## monoclinic SbSe$_5$ (No. 10)
PET-OMAD-S (machine-learned potential) results
formation energy: -0.1 eV per atom

## trigonal PdCo$_2$InSb (No. 156)
DFT (PBEsol) results
average volume per atom: 16 Å³ per atom